Computed values

At the r2SCAN level, N on O's site next to P on Si's site in ZrSiO4 (I41/amd) (in its lowest form at each charge) (remark: not checked against measurements) shows a V_rel (q = -2, E_F = VBM) of 8.5 Å³, a relaxation volume at charge -2, Fermi level at the bottom of the conduction band of -0.3 Å³, a slope of defect formation energy vs. (001) biaxial tensile strain, charge state -2, Fermi level at VBM of -40 meV/%, a dE_f/dε for uniaxial stress ∥ [100] (ε > 0 in tension, q = -2, E_F = E_VBM, min. over orientations) of -25 meV/% and a max. dE_f/dε over orientations (uniaxial stress ∥ [100], tensile ε > 0, q = -2, E_F = E_VBM) of -14 meV/%. At the r2SCAN ΔSCF on r2SCAN+rVV10 geometries level, a C atom (bonded to 3 H and N; one of 6 alike) of intact adsorbed SiH(NMe2)3 on bare Co(0001) (coverage 1.19 per nm²) (remark: its lab check passed, but had no case like this; at best metastable, as a reacted form is lower; the hole is probably overscreened in this small cell) shows a binding energy of the C 1s photoemission line (zero at the Fermi level, calibrated using one measured line) of 285.98 eV. According to HSE06 on r2SCAN geometries, an O atom (bonded to 2 In and 1 Ga at 1.85 to 2.26 Å) in amorphous In-Ga-O with In:Ga = 1:1 (non-defective cell, melt-quench realization 8) (remark: such values missed their lab check; a learned potential made the glass; the sign means little, as η is near 1) has a ¹⁷O quadrupole coupling constant (C_Q) of 2.87 MHz. According to r2SCAN, Ni on Ge's site in rutile GeO2 (P42/mnm) (charge 0, atom: O with 1 Ni at 1.87 Å and 2 Ge at 1.87 to 1.91 Å, 1.9 Å from the defect) has an O Bader charge q (ground state) of -1.13 e and a change in O Bader charge relative to the perfect crystal of 0.16 e. According to harmonic transition-state theory on rev-vdW-DF2, RhF6* → RhF5* + F* on Rh(111) precovered with 7.9 CO/nm² (1.01 nm² of surface per periodic cell) (remark: this method missed its lab check on clean surfaces' barriers; may be too fast, as any rise to the separated fragments isn't counted) has a log10 k_fwd (s⁻¹) at 200 °C of 5.4, a log10 k_fwd (s⁻¹) at 300 °C of 6.8 and a log10 k_fwd (s⁻¹) at 400 °C of 7.7. According to ωB97X-D3(BJ), the product complex of the gas-phase ligand exchange HfH3F + SiH4 → HfH4 + SiH3F (singlet) has a r_Si–F (bond formed during the reaction) of 1.62 Å and a Mayer bond order of the Si–F bond formed in the reaction of 1.08. At the ωB97X-D3(BJ) level, the gas-phase abstraction Ti(N(CH3)2)2Cl2 + OH → Ti(CH3NCH2)(N(CH3)2)Cl2 + H2O shows a Hirshfeld atomic charge of titanium in product 1 of 0.38 e, a length of the newly formed O–H bond in the second product of 0.96 Å, an O–H Mayer bond order in the second product (new bond) of 1.00 and a partial atomic charge of oxygen in the second product (Hirshfeld method) of -0.33 e. At the LDA level, zinc blende AlN co-doped with 12.5% Be and 12.5% Ge on the cation sites (zero external stress, random alloy modelled by one Al36Be6Ge6N48 SQS) (remark: not checked against measurements) shows a relative energy (wurtzite phase = 0) of 4.7 meV per formula unit.